Relaxed structures from a DFT study of one Nb atom on free-standing monolayer 1H-MoTe2 with one Mo vacancy

They can include metastable forms and reference structures, such as a clean host or a free molecule. Learned potentials proposed many of the starting structures, and made any amorphous part.

A slab (Mo20NbTe42, net moment 1 μB), relaxed in r2SCAN+rVV10:
63
Lattice="15.928 3.0653 0 -10.6187 12.2614 0 0 0 18" pbc="T T F"
Te 3.568 2.038 6.526
Te 7.093 2.056 6.527
Te -1.761 5.148 6.486
Te 5.324 5.133 6.541
Te 8.864 5.125 6.528
Te 12.397 5.088 6.544
Te 1.8 5.157 6.5
Te -7.055 8.198 6.529
Te -3.533 8.209 6.537
Te 0.019 8.183 6.539
Te 3.569 8.218 6.535
Te 7.095 8.211 6.547
Te 10.644 8.181 6.536
Te -5.282 11.255 6.539
Te -1.726 11.261 6.535
Te 10.642 2.054 6.553
Te 1.797 11.265 6.552
Te 5.325 11.288 6.6
Te 0.016 2.08 6.663
Te -8.911 11.302 6.814
Te 3.707 14.403 6.875
Mo 5.319 3.074 8.33
Mo 8.842 3.078 8.327
Mo -1.86 3.184 8.334
Mo 1.885 3.169 8.322
Mo 0.012 6.113 8.323
Mo 10.634 6.128 8.335
Mo -3.504 6.161 8.321
Mo 3.544 6.178 8.325
Mo 7.105 6.154 8.325
Mo -1.753 9.217 8.325
Mo 1.783 9.204 8.336
Mo 8.892 9.22 8.332
Mo -3.496 12.27 8.328
Mo 12.317 3.087 8.405
Mo -5.301 9.222 8.352
Mo 5.324 9.216 8.36
Mo 3.509 12.195 8.422
Mo 7.164 12.162 8.406
Mo -6.952 12.305 8.384
Mo 0.026 12.276 8.361
Te 0.003 2.143 9.997
Te 7.085 2.059 10.123
Te 5.327 5.139 10.108
Te 8.854 5.124 10.126
Te 1.8 5.169 10.146
Te -3.512 8.195 10.125
Te 0.008 8.169 10.113
Te 3.554 8.194 10.142
Te 7.114 8.187 10.127
Te 10.654 8.182 10.115
Te -1.745 11.243 10.138
Te 10.546 2.049 10.174
Te 3.577 2.087 10.154
Te 12.382 5.145 10.162
Te -1.767 5.174 10.158
Te -6.988 8.127 10.196
Te -5.206 11.249 10.168
Te 1.729 11.186 10.192
Te 5.334 11.229 10.191
Te -8.586 11.126 10.302
Te 3.303 14.188 10.367
Nb 0.04 0.059 11.514

A slab (Mo20NbTe42, net moment 3 μB), relaxed in r2SCAN+rVV10:
63
Lattice="15.928 3.0653 0 -10.6187 12.2614 0 0 0 18" pbc="T T F"
Te 1.713 11.185 6.408
Te 3.363 14.226 6.354
Te -0.112 14.271 6.412
Te 7.017 2.036 6.531
Te 1.768 5.087 6.546
Te 8.819 5.108 6.507
Te 12.383 5.145 6.459
Te -1.768 5.168 6.48
Te -3.546 8.185 6.55
Te 0.01 8.156 6.543
Te 10.622 8.194 6.528
Te -1.8 11.22 6.508
Te -0.028 2.016 6.646
Te 3.507 1.988 6.609
Te 5.283 5.099 6.565
Te -7.038 8.178 6.553
Te 3.566 8.188 6.551
Te 7.07 8.189 6.562
Te -5.363 11.23 6.615
Te 5.401 11.29 6.625
Te -9.03 11.329 6.957
Mo 12.203 3.062 8.191
Mo 3.385 12.157 8.235
Mo 8.819 3.041 8.296
Mo -1.811 3.175 8.283
Mo -3.512 6.135 8.331
Mo -0.006 6.103 8.337
Mo 7.079 6.128 8.334
Mo 10.608 6.126 8.284
Mo -1.761 9.195 8.325
Mo 1.779 9.215 8.322
Mo 8.869 9.194 8.35
Mo -3.52 12.26 8.334
Mo 0.005 12.252 8.267
Mo 1.813 3.098 8.394
Mo 5.283 3.057 8.369
Mo 3.516 6.148 8.353
Mo -5.295 9.159 8.396
Mo 5.311 9.183 8.377
Mo 7.283 12.215 8.456
Mo -7.014 12.288 8.493
Te 3.657 14.452 9.609
Te -0.026 1.991 10.019
Te 12.378 5.081 10.04
Te 7.087 2.046 10.131
Te 5.308 5.126 10.137
Te 8.862 5.089 10.095
Te 10.649 8.131 10.113
Te 0.015 8.173 10.113
Te 7.098 8.154 10.144
Te -1.732 11.244 10.103
Te 1.726 11.251 10.132
Te 5.284 11.324 10.095
Te -0.023 14.287 10.082
Te 3.554 2.093 10.234
Te -1.765 5.108 10.161
Te 1.756 5.134 10.173
Te -3.485 8.153 10.151
Te 3.519 8.181 10.15
Te -5.178 11.215 10.198
Te -6.963 8.064 10.251
Te -8.457 11.077 10.541
Nb 5.107 13.643 11.646

A slab (Mo20NbTe42, net moment 3 μB), relaxed in r2SCAN+rVV10:
63
Lattice="15.928 3.0653 0 -10.6187 12.2614 0 0 0 18" pbc="T T F"
Te 3.526 2.038 7.223
Te 7.073 2.042 7.202
Te 10.61 2.045 7.206
Te -0.003 2.087 7.184
Te -1.775 5.121 7.203
Te 1.771 5.133 7.186
Te 5.307 5.109 7.203
Te 8.844 5.108 7.205
Te 12.389 5.106 7.204
Te -7.071 8.165 7.204
Te -3.541 8.18 7.201
Te -0.004 8.174 7.203
Te 3.537 8.176 7.203
Te 7.078 8.178 7.206
Te 10.624 8.169 7.202
Te -8.814 11.218 7.184
Te -5.291 11.232 7.183
Te -1.774 11.239 7.203
Te 1.765 11.236 7.207
Te 5.307 11.244 7.204
Te 3.5 14.284 7.158
Mo -1.787 3.085 9
Mo 1.763 3.125 9
Mo 5.309 3.067 9
Mo 8.838 3.063 9
Mo 12.386 3.063 9
Mo -3.542 6.143 9
Mo 0.006 6.13 9
Mo 3.535 6.13 9
Mo 7.073 6.134 9
Mo 10.618 6.124 9
Mo -5.306 9.208 9
Mo -1.772 9.195 9
Mo 1.765 9.191 9
Mo 5.302 9.199 9
Mo 8.86 9.187 9
Mo -7.032 12.228 9
Mo 7.086 12.24 9
Mo -3.549 12.258 9
Mo -0.01 12.259 9
Mo 3.535 12.263 9
Nb 5.282 15.313 9
Te 3.526 2.038 10.777
Te 7.073 2.041 10.798
Te 10.61 2.045 10.793
Te -0.003 2.087 10.816
Te -1.775 5.121 10.797
Te 1.771 5.133 10.814
Te 5.307 5.109 10.797
Te 8.844 5.108 10.795
Te 12.389 5.106 10.796
Te -7.072 8.165 10.795
Te -3.541 8.18 10.799
Te -0.004 8.174 10.797
Te 3.537 8.176 10.797
Te 7.078 8.178 10.794
Te 10.624 8.169 10.798
Te -8.814 11.218 10.816
Te -5.291 11.232 10.817
Te -1.774 11.239 10.797
Te 1.765 11.236 10.793
Te 5.307 11.244 10.795
Te 3.5 14.284 10.842

A slab (Mo20NbTe42, net moment 1 μB), relaxed in r2SCAN+rVV10:
63
Lattice="15.928 3.0653 0 -10.6187 12.2614 0 0 0 18" pbc="T T F"
Te 7.057 2.044 6.531
Te 10.621 2.045 6.545
Te -1.774 5.099 6.543
Te 1.761 5.109 6.547
Te 5.293 5.108 6.537
Te 8.845 5.114 6.535
Te -7.069 8.173 6.539
Te -3.545 8.184 6.534
Te -0.004 8.154 6.538
Te 3.54 8.194 6.533
Te 7.067 8.189 6.537
Te 10.622 8.163 6.527
Te -5.299 11.239 6.533
Te -1.746 11.244 6.536
Te 1.771 11.241 6.543
Te 3.509 2.027 6.575
Te 12.396 5.099 6.568
Te 5.314 11.278 6.581
Te -8.907 11.279 6.811
Te -0.013 1.916 6.85
Te 3.638 14.373 6.855
Mo 5.293 3.067 8.342
Mo 8.823 3.06 8.323
Mo -3.549 6.145 8.326
Mo 7.07 6.136 8.322
Mo 10.618 6.129 8.345
Mo 3.532 6.161 8.329
Mo -1.765 9.194 8.325
Mo 1.753 9.186 8.333
Mo 5.302 9.211 8.347
Mo 8.87 9.183 8.324
Mo -3.519 12.252 8.325
Mo -1.869 3.14 8.409
Mo 1.824 3.144 8.399
Mo 12.267 3.108 8.411
Mo -0.013 6.118 8.356
Mo -5.307 9.202 8.35
Mo 3.495 12.171 8.401
Mo 7.141 12.163 8.396
Mo -6.956 12.268 8.393
Mo 0.012 12.268 8.355
Te 7.064 2.042 10.122
Te 5.304 5.124 10.12
Te 8.824 5.11 10.119
Te -3.531 8.182 10.129
Te -0.013 8.172 10.133
Te 3.537 8.189 10.135
Te 7.081 8.171 10.119
Te 10.619 8.171 10.13
Te -1.761 11.23 10.13
Te 10.516 2.032 10.177
Te 3.564 2.054 10.178
Te 12.336 5.135 10.204
Te -1.812 5.191 10.178
Te 1.793 5.189 10.174
Te -7.009 8.099 10.174
Te -5.208 11.223 10.175
Te 1.715 11.175 10.181
Te 5.32 11.22 10.179
Te -0.026 2.338 10.332
Te 3.266 14.174 10.332
Te -8.537 11.067 10.369
Nb -10.596 12.243 11.473
